Relaxed structures from a DFT study of interstitial K in InAl7N8 (Cm)

They can include metastable forms and reference structures, such as a clean host or a free molecule. Learned potentials proposed many of the starting structures, and made any amorphous part.

A periodic cell (Al56In8KN64, atomic moments summing to 0.6 μB), relaxed in r2SCAN with forces of up to 0.19 eV/Å left:
129
Lattice="-10.1702 -6.3149 -0.003 10.1702 -6.3149 0.003 0.0301 -6.3149 10.9582" pbc="T T T"
Al -0.069 -9.472 0.019
N 1.906 -9.473 0.02
N -8.024 -6.327 -0.002
Al -5.139 -6.317 0.027
N -3.173 -6.342 0.018
N 2.147 -6.304 0.001
Al 5.032 -6.312 0.03
N 6.997 -6.288 0.022
N -2.595 -3.156 0.017
N -2.742 -9.473 0.085
N 1.653 -3.158 0.091
In -4.812 -9.472 0.179
Al -0.47 -3.157 0.214
Al 2.547 -7.91 0.948
Al -2.451 -11.069 0.968
N -0.591 -10.966 1.021
Al 2.544 -11.037 0.95
N -0.59 -7.978 1.022
Al -7.689 -7.918 0.958
Al -2.45 -7.876 0.968
N -5.792 -7.819 0.984
N 4.417 -7.786 1.017
Al 7.602 -7.836 0.984
N -5.757 -4.847 1.017
Al -2.57 -4.792 0.98
N 4.378 -4.81 0.987
Al 2.481 -4.712 0.961
N -0.705 -4.74 1.102
N -0.704 -1.574 1.103
N -3.186 -11.074 2.738
Al -5.109 -7.867 2.744
N -3.186 -7.871 2.738
Al 5.061 -4.764 2.747
Al -0.004 -14.205 2.793
Al 5.062 -11.054 2.757
Al 0.016 -11.031 2.757
N 1.923 -11.026 2.778
N -8.263 -7.907 2.783
Al 0.018 -7.914 2.757
N 1.925 -7.919 2.777
Al 5.062 -7.892 2.756
N 6.97 -7.877 2.772
N -3.201 -4.753 2.769
Al -0.005 -4.74 2.792
N 1.907 -4.724 2.786
N -0.716 -9.472 3.503
N -5.792 -6.308 3.52
N 4.379 -6.323 3.523
N -0.71 -3.158 3.517
Al -2.5 -12.624 3.631
N -5.655 -9.473 3.647
Al -2.609 -9.472 3.625
Al 7.566 -9.473 3.647
Al -2.5 -6.322 3.631
N -0.57 -12.614 3.667
Al 2.501 -12.62 3.654
Al -7.567 -9.473 3.653
Al 2.601 -9.473 3.674
N 4.515 -9.472 3.713
N -0.57 -6.331 3.667
Al 2.501 -6.325 3.654
N -2.982 -12.632 5.433
N -2.982 -6.314 5.434
Al 0.021 -12.63 5.473
N 1.967 -12.611 5.512
In 5.078 -12.59 5.492
In -10.099 -9.473 5.452
N -7.996 -9.472 5.485
Al -5.115 -9.472 5.504
N -3.172 -9.472 5.472
In 0.003 -9.472 5.457
N 2.121 -9.472 5.509
N 7.052 -9.472 5.508
In 5.078 -6.354 5.492
Al 0.021 -6.316 5.473
N 1.967 -6.333 5.511
Al 5.094 -9.472 5.568
Al -2.435 -14.173 6.357
Al 2.571 -14.208 6.448
N -0.572 -14.086 6.449
N -0.712 -11.183 6.399
Al -7.599 -11.051 6.445
Al -2.582 -11.059 6.38
Al 7.735 -11.087 6.36
Al -2.582 -7.886 6.381
N -0.713 -7.762 6.4
N -0.572 -4.859 6.449
N -5.717 -10.952 6.49
Al 2.54 -11.041 6.467
N -5.717 -7.992 6.49
Al 2.54 -7.903 6.467
N 4.43 -10.908 6.602
N 4.43 -8.035 6.602
N -2.94 -14.064 8.119
Al -0.129 -11.208 8.107
N 7.231 -11.195 8.121
Al -0.13 -7.737 8.108
Al -0.032 -14.216 8.234
N 1.9 -14.176 8.24
Al -4.776 -14.144 8.2
N -8.269 -11.084 8.237
N 1.752 -11.075 8.243
Al 5.395 -11.116 8.203
Al -5.091 -11.024 8.249
N -3.153 -11.018 8.221
Al 10.139 -11.044 8.237
N -3.154 -7.927 8.222
N 1.752 -7.871 8.242
Al 5.078 -14.235 8.251
N -0.693 -12.651 9.031
N -5.845 -9.471 8.959
N -0.547 -9.472 9.042
N -0.693 -6.294 9.032
Al -2.625 -15.787 9.086
N -0.589 -15.787 9.126
Al 2.463 -15.787 9.131
N -5.641 -12.68 9.119
Al 7.623 -12.672 9.141
Al -7.587 -12.635 9.117
Al -2.548 -12.587 9.139
Al 2.583 -12.626 9.12
N 4.53 -12.58 9.123
Al -2.517 -9.473 9.105
K 3.457 -9.472 9.135
N 5.604 -9.473 9.052
Al 1.273 -9.472 9.225
In -10.089 -12.64 10.949
In -4.971 -9.476 10.912
In 0.081 -12.619 10.952

A periodic cell (Al56In8KN64, atomic moments summing to 0.6 μB), relaxed in r2SCAN:
129
Lattice="-10.1702 -6.3149 -0.003 10.1702 -6.3149 0.003 0.0301 -6.3149 10.9582" pbc="T T T"
N 2.009 -9.452 0.007
In -5.036 -9.45 0.014
In 0.011 -6.327 0.017
N 2.116 -6.302 0.02
Al 5.004 -6.331 0.034
Al -0.032 -3.103 0.027
N 1.932 -3.144 0.038
N -2.927 -9.667 0.076
K -2.767 -7.322 0.626
Al -2.692 -11.27 0.947
Al -2.597 -4.527 0.866
Al 2.505 -11.038 0.955
Al -7.561 -7.887 0.952
Al 2.561 -7.891 0.965
N 4.423 -7.782 1.029
Al 7.676 -7.827 0.97
N -5.645 -7.716 0.999
N 4.432 -4.835 1.024
Al 2.551 -4.72 0.958
N -0.696 -4.606 0.99
N -0.608 -1.581 0.995
N -0.398 -8.124 1.06
N -5.839 -4.755 1.079
N -0.858 -10.834 1.184
Al -1.766 -9.191 1.685
Al -10.152 -7.89 2.74
N -3.164 -4.774 2.723
Al -0.02 -4.697 2.739
N -3.204 -11.083 2.816
Al -0.01 -11.072 2.827
N 1.876 -11.028 2.788
N -8.236 -7.9 2.756
Al -5.044 -7.886 2.766
Al 0.13 -7.86 2.823
N 1.986 -7.907 2.812
Al 5.077 -7.874 2.76
N 7.002 -7.869 2.772
Al -5.088 -4.752 2.751
Al 5.043 -4.753 2.78
N 1.904 -4.712 2.764
N -3.115 -8.015 2.912
N -0.791 -9.449 3.494
N -5.766 -6.321 3.526
N 4.388 -6.314 3.547
N -0.705 -3.136 3.507
Al -2.497 -12.662 3.696
N -0.579 -12.643 3.701
Al 2.512 -12.63 3.658
Al -7.586 -9.459 3.656
N -5.663 -9.467 3.674
Al 2.633 -9.482 3.67
N 4.542 -9.476 3.688
Al 7.574 -9.478 3.653
Al -2.471 -6.348 3.66
N -0.548 -6.3 3.663
Al 2.514 -6.293 3.677
Al -2.726 -9.535 3.879
In 0.001 -15.769 5.48
In -5.073 -12.615 5.506
N -2.959 -12.63 5.51
Al -0.001 -12.631 5.535
N 1.942 -12.62 5.508
In 5.106 -12.612 5.49
N -8.056 -9.452 5.481
Al -5.153 -9.455 5.548
In 0.023 -9.451 5.479
N 2.124 -9.47 5.485
Al 5.088 -9.468 5.529
N 7.038 -9.46 5.518
N -2.952 -6.29 5.485
Al -0.009 -6.292 5.53
N 1.936 -6.306 5.512
N -3.201 -9.462 5.613
Al 2.539 -14.194 6.447
Al -7.634 -11.034 6.434
Al -2.512 -11.037 6.413
Al 2.555 -11.044 6.447
Al 2.561 -7.889 6.437
Al -2.534 -14.2 6.479
N -0.656 -14.08 6.514
N -0.635 -11.148 6.481
Al 7.649 -11.037 6.454
N -5.769 -10.923 6.487
N 4.432 -10.925 6.507
N -5.759 -7.976 6.5
N 4.438 -8.011 6.495
Al -2.541 -7.857 6.453
N -0.662 -7.771 6.478
N -0.646 -4.831 6.505
N -3.173 -10.912 8.103
Al 5.077 -14.202 8.239
N -8.271 -11.042 8.227
Al -5.078 -11.003 8.224
Al -0.013 -11.048 8.25
N -3.192 -7.866 8.223
Al -0.017 -7.869 8.232
N 1.891 -7.882 8.227
Al 5.065 -7.893 8.248
Al -0.007 -17.376 8.27
N -3.182 -14.188 8.312
Al -0.027 -14.165 8.258
N 1.896 -14.174 8.255
N 1.904 -11.058 8.252
Al 5.078 -11.015 8.252
N 6.991 -11.012 8.254
N -5.729 -12.609 9.032
N -0.758 -12.6 9.037
Al -2.679 -12.439 9.037
N 4.385 -9.458 9.029
N -5.769 -9.448 8.996
N -0.738 -6.328 8.984
N -0.576 -15.758 9.14
Al 2.527 -15.777 9.119
Al -7.599 -12.621 9.082
Al 2.591 -12.618 9.138
N 4.502 -12.612 9.146
Al 7.564 -12.624 9.125
N -0.571 -9.455 9.136
Al 2.493 -9.458 9.143
Al -2.501 -9.418 9.11
Al -2.477 -15.799 9.186
N -3.54 -11.847 10.585
In 0.104 -18.79 10.927
Al 0.156 -15.921 10.911
N -7.897 -12.658 10.942
Al -5.275 -12.449 10.896
In -5.012 -9.481 10.949
N -2.903 -9.265 10.934
N 6.967 -12.699 10.953

A periodic cell (Al28In4KN32, charge -1), relaxed in r2SCAN with forces of up to 0.30 eV/Å left:
65
Lattice="-5.0701 6.3149 5.4776 5.0701 6.3149 -5.4776 -5.1002 6.3149 -5.4806" pbc="T T T"
Al -0.135 11.099 -8.207
N -0.689 9.472 -7.422
Al -2.595 9.472 -7.265
Al -2.495 12.661 -7.272
N -0.582 12.658 -7.294
N 1.853 6.415 -5.489
In 0.054 9.472 -5.467
N 2.148 9.472 -5.476
N -2.763 6.318 -5.448
Al -0.045 6.41 -5.443
Al -5.106 9.473 -5.439
N -3.146 9.472 -5.419
Al -0.046 12.534 -5.443
N -2.761 12.625 -5.449
In -5.023 12.817 -5.416
In -5.024 18.758 -5.416
K -4.261 15.786 -4.563
N -5.724 7.948 -4.548
Al -2.499 7.903 -4.529
Al 2.574 7.901 -4.544
N -5.724 10.997 -4.549
Al -2.498 11.041 -4.529
Al -2.222 14.117 -4.501
N -0.633 7.84 -4.4
N -0.632 11.104 -4.4
N -3.158 4.707 -2.77
Al -5.067 7.861 -2.824
N -3.185 7.857 -2.761
Al -5.067 11.084 -2.825
N -3.185 11.088 -2.761
N -3.158 14.237 -2.77
N 1.932 7.898 -2.705
Al -5.205 14.16 -2.729
Al -0.003 4.777 -2.577
Al -0.017 7.9 -2.636
Al -0.017 11.044 -2.636
N 1.859 4.777 -2.548
N -5.64 9.472 -2.162
Al -2.687 9.472 -1.982
N -0.743 6.333 -1.905
Al -7.513 9.472 -1.883
N -0.742 12.611 -1.905
Al -2.493 3.157 -1.822
N -0.592 3.157 -1.797
Al -2.611 6.295 -1.82
N -0.742 9.472 -1.751
Al -7.566 12.598 -1.794
N -5.653 12.601 -1.816
Al -2.611 12.65 -1.82
In -5.2 9.472 -0.105
N -3.09 9.472 -0.07
N -3.217 6.215 -0.012
N -7.344 9.472 -0.013
Al -1.287 9.472 0.06
Al -2.496 4.729 0.934
Al -7.292 11.141 0.976
N -5.41 7.716 1.087
Al -2.94 7.763 1.051
N -1.092 7.985 1.132
N -1.091 10.96 1.132
N -5.41 11.229 1.087
Al -2.939 11.181 1.051
N -3.138 4.731 2.773
Al -5.073 7.852 2.9
N -3.211 7.852 2.93

A periodic cell (Al56In8KN64, charge -1), relaxed in r2SCAN:
129
Lattice="-10.1702 -6.3149 -0.003 10.1702 -6.3149 0.003 0.0301 -6.3149 10.9582" pbc="T T T"
Al -0.047 -9.473 0.03
N 1.92 -9.472 0.021
N -8.016 -6.322 0.006
In 0.009 -6.263 0.019
N 2.151 -6.306 0.009
In 0.012 -0.055 0.017
Al -2.555 -11.034 0.942
Al -2.556 -7.911 0.943
Al -7.346 -7.801 0.937
Al 2.823 -4.828 0.941
N -0.663 -10.956 1.005
Al 2.534 -11.047 0.955
N -0.663 -7.991 1.006
Al 2.534 -7.896 0.954
N 4.427 -7.783 1.008
Al 7.419 -7.77 1.035
N -5.531 -7.708 1.043
Al -2.752 -4.858 1.032
N 4.639 -4.923 1.046
N -5.743 -4.847 1.007
N -0.916 -4.694 1.077
K 0.872 -3.156 1.118
N -0.917 -1.621 1.08
N -8.283 -7.894 2.721
N 1.886 -4.735 2.723
Al -0.115 -14.143 2.82
Al -5.04 -11.08 2.785
N -3.143 -11.064 2.783
Al 5.004 -11.073 2.782
Al -0.022 -11.022 2.75
N 1.894 -11.033 2.763
Al -5.04 -7.864 2.786
N -3.143 -7.88 2.784
Al -0.022 -7.923 2.751
N 1.894 -7.911 2.763
Al 5.004 -7.872 2.781
N 6.906 -7.852 2.832
N -3.263 -4.776 2.829
Al -0.116 -4.8 2.82
N -0.704 -9.472 3.527
N -5.835 -6.33 3.518
N 4.335 -6.299 3.521
N -0.747 -3.157 3.499
Al -7.573 -9.472 3.648
N -5.653 -9.472 3.645
Al -2.516 -12.607 3.687
N -0.6 -12.587 3.707
Al 2.461 -12.631 3.656
Al -2.578 -9.472 3.664
Al 2.562 -9.472 3.662
N 4.472 -9.472 3.668
Al 7.522 -9.472 3.665
N -0.6 -6.357 3.706
Al -2.516 -6.336 3.686
Al 2.461 -6.313 3.656
N -2.952 -12.63 5.498
Al -0.017 -12.614 5.549
N 1.922 -12.624 5.509
N -8.044 -9.472 5.468
Al -5.113 -9.472 5.504
N -3.15 -9.472 5.507
In 0.019 -9.473 5.49
N 2.132 -9.473 5.491
Al 5.056 -9.472 5.514
N 7.018 -9.472 5.515
In -5.069 -6.326 5.46
N -2.952 -6.315 5.498
Al -0.018 -6.331 5.549
N 1.922 -6.321 5.509
In 5.101 -6.306 5.463
In 0.013 -3.159 5.466
Al -2.516 -14.206 6.43
Al 2.539 -14.209 6.426
Al -7.631 -11.05 6.423
Al -2.529 -11.058 6.422
Al 7.654 -11.053 6.433
Al 2.557 -11.047 6.436
Al -2.529 -7.886 6.422
Al 2.557 -7.898 6.436
N -0.644 -14.096 6.495
N -0.655 -11.155 6.526
N 4.432 -10.954 6.465
N -5.76 -10.936 6.468
N -5.761 -8.01 6.469
N 4.432 -7.991 6.466
N -0.655 -7.792 6.526
N -0.644 -4.849 6.495
N -3.132 -14.214 8.226
Al -0.008 -14.184 8.244
N 1.906 -14.179 8.241
Al 5.034 -14.209 8.208
N -8.264 -11.08 8.237
Al -5.136 -11.05 8.204
N -3.227 -11.064 8.202
Al 10.163 -11.075 8.247
Al 5.137 -11.049 8.184
N 7.037 -11.045 8.229
N -3.228 -7.881 8.202
Al 5.137 -7.896 8.184
Al 0.001 -11.051 8.269
N 1.92 -11.04 8.254
Al 0.001 -7.894 8.27
N 1.92 -7.904 8.254
N 4.534 -9.472 8.862
N -0.697 -12.617 9.01
N -5.815 -9.472 8.952
Al -2.654 -9.473 8.971
N -0.697 -6.327 9.009
Al -2.487 -15.787 9.13
N -0.56 -15.787 9.137
Al 2.467 -15.787 9.114
Al -7.575 -12.647 9.12
N -5.657 -12.642 9.113
Al -2.578 -12.63 9.111
Al 2.595 -12.613 9.123
N 4.513 -12.618 9.117
Al 7.593 -12.63 9.113
N -0.71 -9.473 9.137
Al 2.665 -9.472 9.098
In 5.045 -15.789 10.92
N -3.151 -12.653 10.941
Al 5.115 -12.655 10.947
Al -5.056 -12.605 10.945
N 7.019 -12.607 10.943
N -2.958 -9.472 10.944
Al -1.117 -9.471 10.95
N 2.774 -9.472 10.944
In 5.077 -9.473 10.905
N -2.931 -15.788 10.954

A periodic cell (Al28In4KN32, charge -1), relaxed in r2SCAN with forces of up to 0.22 eV/Å left:
65
Lattice="-5.0701 6.3149 5.4776 5.0701 6.3149 -5.4776 -5.1002 6.3149 -5.4806" pbc="T T T"
Al -0.05 11.088 -8.226
N -0.714 9.492 -7.507
Al -2.591 9.479 -7.374
Al -2.588 12.613 -7.294
N -0.721 12.632 -7.338
Al -2.754 15.703 -7.045
In -4.934 6.571 -5.503
Al -4.931 9.222 -5.485
In -0.033 9.5 -5.51
N -2.987 9.56 -5.543
In -5.084 12.575 -5.458
Al -0.21 12.818 -5.513
N 2.064 9.312 -5.414
N -2.979 12.662 -5.442
N -3.269 15.769 -5.291
Al -2.599 7.889 -4.69
Al 2.269 7.705 -4.515
N -0.681 7.807 -4.465
Al -2.474 11.083 -4.539
N -0.565 11.254 -4.501
N -5.809 14.312 -4.507
N -5.715 17.417 -4.512
N -5.495 10.774 -4.442
Al -2.607 14.222 -4.426
N -6.13 8.161 -4.226
N -3.229 8.049 -2.918
Al -5.114 14.233 -2.753
Al -0.05 4.736 -2.682
N 1.872 4.765 -2.728
Al -5.136 7.904 -2.68
Al -0.108 7.875 -2.702
Al 0.016 11.049 -2.722
Al -4.956 11.062 -2.692
N -3.103 11.065 -2.732
N -3.216 14.228 -2.655
N -3.208 4.77 -2.636
N 1.776 7.853 -2.614
Al -2.712 6.515 -1.968
N -0.726 12.576 -1.963
N -0.811 6.313 -1.913
N -5.883 9.52 -1.941
Al -2.498 9.509 -1.863
Al -7.532 12.542 -1.885
N -5.631 12.624 -1.911
N -0.597 3.161 -1.781
N -0.597 9.475 -1.815
Al -2.593 12.629 -1.792
Al -2.506 3.14 -1.744
N -3.578 7.137 -0.418
N -7.706 12.494 -0.059
In -5 9.441 0.014
N -2.901 9.691 -0.032
Al -5.32 12.583 0.023
N -3.301 12.57 -0.01
Al -0.106 9.542 0.057
K -2.755 5.33 0.571
Al -2.591 8.101 0.856
Al -2.51 11.169 0.949
Al -7.588 11.011 1.022
N -5.848 7.87 1.091
N -5.722 11.083 1.073
Al -1.828 3.467 1.666
N -3.158 7.84 2.687
Al -5.1 7.859 2.816
N -3.117 4.569 2.87

A periodic cell (Al56In8KN64, charge -1), relaxed in r2SCAN with forces of up to 0.15 eV/Å left:
129
Lattice="-10.1702 -6.3149 -0.003 10.1702 -6.3149 0.003 0.0301 -6.3149 10.9582" pbc="T T T"
In -5.055 -9.466 -0.001
N 6.93 -6.372 0.002
In 0.003 -6.345 0.02
N 2.11 -6.303 0.019
Al 5.006 -6.339 0.036
N 1.931 -3.161 0.031
Al -0.034 -3.099 0.027
N -2.966 -9.652 0.057
K -2.819 -7.304 0.624
Al 2.439 -11.075 0.907
Al -7.524 -7.917 0.943
Al -2.618 -4.531 0.854
Al -2.731 -11.244 0.973
Al 2.565 -7.894 0.959
N -5.611 -7.756 1.027
N 4.428 -7.786 1.027
Al 7.692 -7.811 0.958
N 4.423 -4.847 1.029
Al 2.545 -4.729 0.953
N -0.71 -4.61 0.983
N -0.59 -1.562 0.972
N -0.402 -8.122 1.061
N -5.879 -4.748 1.091
N -0.982 -10.764 1.261
Al -1.8 -9.143 1.662
Al -10.15 -7.88 2.721
N -8.233 -7.906 2.746
Al -5.1 -4.762 2.74
N -3.167 -4.784 2.72
Al -0.026 -4.7 2.732
Al -0.026 -11.068 2.81
N 1.869 -11.033 2.793
Al -5.032 -7.906 2.777
Al 0.126 -7.874 2.827
N 1.983 -7.913 2.809
Al 5.079 -7.882 2.755
N 7.006 -7.877 2.766
Al 5.022 -4.764 2.793
N 1.9 -4.716 2.761
N -3.252 -11.107 2.858
N -3.104 -8.027 2.918
N -0.776 -9.442 3.533
N -5.762 -6.334 3.526
N 4.373 -6.331 3.55
N -0.702 -3.134 3.498
Al 2.51 -12.631 3.646
Al 7.575 -9.485 3.644
Al -2.503 -12.669 3.695
N -0.584 -12.649 3.702
Al -7.591 -9.461 3.653
N -5.674 -9.473 3.683
Al 2.632 -9.496 3.657
N 4.545 -9.484 3.683
Al -2.466 -6.355 3.66
N -0.545 -6.3 3.664
Al 2.504 -6.304 3.673
Al -2.703 -9.557 3.879
In -5.071 -12.619 5.502
N -2.958 -12.641 5.515
Al -0.001 -12.64 5.532
N 1.943 -12.631 5.503
In 5.108 -12.621 5.487
N -8.061 -9.458 5.478
Al -5.146 -9.458 5.544
In 0.037 -9.458 5.494
N 2.136 -9.482 5.48
Al 5.092 -9.481 5.518
N 7.044 -9.472 5.514
In 10.166 -9.463 5.48
N -2.949 -6.299 5.485
Al -0.009 -6.3 5.536
N 1.937 -6.313 5.51
N -3.197 -9.467 5.613
Al 2.537 -14.201 6.446
Al 2.557 -11.055 6.442
Al -7.631 -11.038 6.43
Al -2.506 -11.045 6.411
Al 2.569 -7.903 6.422
Al -2.529 -14.209 6.478
N -0.652 -14.09 6.519
N -0.632 -11.16 6.484
Al 7.655 -11.047 6.457
N -5.766 -10.923 6.475
N 4.436 -10.936 6.504
N -5.758 -7.983 6.502
N 4.446 -8.026 6.475
Al -2.535 -7.864 6.457
N -0.66 -7.777 6.485
N -0.641 -4.839 6.513
N -3.164 -10.908 8.102
N 1.892 -14.178 8.25
Al 5.08 -14.208 8.242
N -8.261 -11.052 8.221
N 1.899 -11.072 8.247
Al -5.068 -11.001 8.21
Al 5.081 -11.026 8.249
N -3.19 -7.865 8.226
Al -0.015 -7.872 8.24
N 1.893 -7.901 8.202
Al 5.078 -7.908 8.225
N -3.174 -14.201 8.303
Al -0.035 -14.184 8.273
Al -0.021 -11.065 8.254
Al 10.169 -11.081 8.295
N 6.993 -11.023 8.253
Al -7.561 -12.648 9.037
N -5.693 -12.618 8.96
N -0.777 -12.612 9.043
Al -2.71 -12.441 9.044
N -5.767 -9.453 8.989
N 4.378 -9.466 9.012
N -0.731 -6.347 9.001
Al 2.525 -15.779 9.122
Al 2.586 -12.627 9.14
N 4.498 -12.618 9.146
Al 7.58 -12.626 9.139
N -0.569 -9.466 9.135
Al 2.487 -9.467 9.133
Al -2.5 -9.417 9.112
Al -2.476 -15.808 9.191
N -0.576 -15.779 9.155
N -3.607 -11.841 10.583
In 0.196 -18.723 10.945
N -7.675 -12.732 10.875
Al -5.395 -12.47 10.886
N -2.905 -9.259 10.934
Al 0.166 -16.011 10.95
N 2.056 -15.736 10.954
In -5.025 -9.504 10.95

A periodic cell (Al28In4KN32, atomic moments summing to 0.6 μB), relaxed in r2SCAN with forces of up to 0.17 eV/Å left:
65
Lattice="-5.0701 6.3149 5.4776 5.0701 6.3149 -5.4776 -5.1002 6.3149 -5.4806" pbc="T T T"
Al -0.143 11.108 -8.165
N -0.709 9.472 -7.43
Al -2.606 9.472 -7.261
Al -2.52 12.676 -7.266
N -0.606 12.667 -7.266
N 1.885 6.404 -5.484
In 0.033 9.472 -5.468
N 2.136 9.472 -5.475
N -2.893 6.285 -5.44
Al -0.005 6.397 -5.441
Al -5.114 9.472 -5.436
N -3.16 9.472 -5.425
Al -0.005 12.547 -5.441
N -2.893 12.659 -5.44
In -5.062 12.751 -5.444
In -5.062 18.823 -5.444
Al -2.532 7.89 -4.534
Al 2.568 7.91 -4.534
N -5.732 7.961 -4.522
N -5.732 10.983 -4.521
Al -2.532 11.054 -4.534
Al -2.225 14.119 -4.506
N -0.663 7.816 -4.433
N -0.663 11.129 -4.433
N -6.083 14.268 -4.385
K -4.225 15.787 -4.428
N -6.083 17.306 -4.385
N -3.171 4.723 -2.762
Al -5.078 7.87 -2.795
N -3.195 7.857 -2.754
Al -5.078 11.074 -2.795
N -3.195 11.088 -2.754
N -3.171 14.222 -2.762
Al -0.026 7.897 -2.676
N 1.915 7.904 -2.708
Al -0.026 11.047 -2.676
Al -5.214 14.152 -2.687
Al 0.012 4.773 -2.604
N 1.885 4.777 -2.577
N -5.644 9.472 -2.129
Al -2.685 9.472 -1.981
N -0.729 6.334 -1.923
Al -7.527 9.472 -1.867
N -0.729 12.61 -1.923
Al -2.492 3.157 -1.817
N -0.585 3.157 -1.804
Al -2.602 6.299 -1.826
N -0.734 9.472 -1.796
Al -7.59 12.584 -1.788
N -5.676 12.592 -1.789
Al -2.601 12.645 -1.826
In -5.179 9.472 -0.083
N -3.185 6.226 -0.007
N -7.368 9.472 -0.007
N -3.02 9.472 -0.03
Al -1.196 9.472 0.015
Al -2.502 4.72 0.944
Al -2.847 7.765 1.041
Al -7.295 11.14 0.971
Al -2.847 11.18 1.041
N -5.436 7.71 1.077
N -5.435 11.234 1.077
N -3.155 4.726 2.77
Al -5.058 7.856 2.874
N -3.186 7.853 2.901

A periodic cell (Al56In8KN64, atomic moments summing to 0.6 μB), relaxed in r2SCAN:
129
Lattice="-10.1702 -6.3149 -0.003 10.1702 -6.3149 0.003 0.0301 -6.3149 10.9582" pbc="T T T"
Al -0.036 -9.472 0.025
N 1.933 -9.472 0.015
N -8.019 -6.326 0.001
In 0.015 -6.264 0.016
N 2.15 -6.304 0.004
In 0.015 -0.051 0.015
Al -2.548 -11.033 0.939
Al 2.541 -11.049 0.949
Al -2.548 -7.912 0.939
Al 2.541 -7.895 0.949
Al -7.342 -7.806 0.931
Al 2.828 -4.823 0.934
N -0.654 -10.953 1.001
N -0.655 -7.992 1.001
N 4.439 -7.78 1.005
Al 7.421 -7.763 1.032
N -5.528 -7.713 1.039
N -5.731 -4.851 1.003
Al -2.75 -4.866 1.029
N 4.642 -4.918 1.042
N -0.912 -4.695 1.071
K 0.877 -3.157 1.098
N -0.912 -1.62 1.072
Al -0.011 -11.022 2.745
N -8.276 -7.895 2.711
Al -0.011 -7.922 2.745
N 1.894 -4.735 2.714
Al -0.11 -14.144 2.814
Al -5.032 -11.077 2.781
N -3.134 -11.063 2.779
Al 5.014 -11.074 2.782
N 1.904 -11.035 2.755
Al -5.032 -7.867 2.781
N -3.134 -7.881 2.779
N 1.904 -7.91 2.755
Al 5.014 -7.87 2.781
N 6.916 -7.855 2.828
N -3.254 -4.774 2.825
Al -0.11 -4.8 2.814
N -0.691 -9.472 3.522
N -5.822 -6.333 3.519
N 4.348 -6.297 3.521
N -0.735 -3.157 3.499
Al -7.565 -9.472 3.642
N -5.645 -9.472 3.644
Al -2.508 -12.608 3.681
N -0.592 -12.588 3.7
Al 2.471 -12.632 3.651
Al -2.566 -9.472 3.661
Al 2.569 -9.472 3.656
N 4.479 -9.472 3.666
Al 7.531 -9.472 3.663
N -0.592 -6.356 3.7
Al -2.508 -6.336 3.681
Al 2.471 -6.313 3.651
N -2.954 -12.629 5.491
Al -0.009 -12.611 5.542
N 1.93 -12.624 5.502
N -8.045 -9.472 5.461
Al -5.104 -9.472 5.502
N -3.144 -9.472 5.503
In 0.024 -9.473 5.482
N 2.132 -9.473 5.485
Al 5.065 -9.472 5.513
N 7.025 -9.472 5.51
In -5.067 -6.323 5.461
N -2.954 -6.316 5.491
Al -0.009 -6.333 5.542
N 1.93 -6.321 5.502
In 5.103 -6.309 5.463
In 0.018 -3.158 5.466
Al -2.51 -14.206 6.424
Al 2.545 -14.209 6.419
Al -7.625 -11.051 6.416
Al -2.524 -11.058 6.416
Al 7.66 -11.054 6.427
Al 2.564 -11.047 6.432
Al -2.524 -7.886 6.416
Al 2.563 -7.898 6.432
N -0.636 -14.093 6.488
N -0.649 -11.151 6.519
N 4.439 -10.953 6.465
N -5.753 -10.936 6.464
N -5.753 -8.009 6.465
N 4.439 -7.993 6.465
N -0.649 -7.794 6.519
N -0.636 -4.851 6.488
Al -5.023 -14.21 8.18
N -3.122 -14.212 8.22
Al 0.002 -14.185 8.238
N 1.917 -14.181 8.234
Al 5.046 -14.208 8.202
N -8.253 -11.079 8.23
Al -5.124 -11.052 8.199
N -3.215 -11.064 8.199
Al 5.148 -11.05 8.183
N 7.048 -11.047 8.223
N -3.215 -7.881 8.199
N 1.927 -7.905 8.25
Al 0.002 -4.759 8.238
Al 0.008 -11.049 8.262
N 1.927 -11.04 8.25
Al 0.008 -7.895 8.262
N 4.549 -9.473 8.865
N -0.681 -12.616 9.011
N -5.794 -9.473 8.956
Al -2.643 -9.473 8.966
N -0.682 -6.328 9.01
Al -2.479 -15.787 9.124
N -0.55 -15.787 9.133
Al 2.48 -15.787 9.11
Al -7.567 -12.646 9.114
N -5.65 -12.64 9.113
Al -2.565 -12.631 9.107
Al 2.603 -12.614 9.117
N 4.521 -12.62 9.117
Al 7.605 -12.629 9.11
N -0.7 -9.473 9.143
Al 2.677 -9.473 9.092
N -2.928 -15.787 10.948
In 5.045 -15.788 10.921
N -3.143 -12.657 10.935
Al -5.047 -12.612 10.942
Al 5.123 -12.648 10.945
N 7.027 -12.603 10.937
N -2.963 -9.472 10.938
N 2.78 -9.473 10.935
In 5.085 -9.473 10.903
Al -1.122 -9.472 10.952
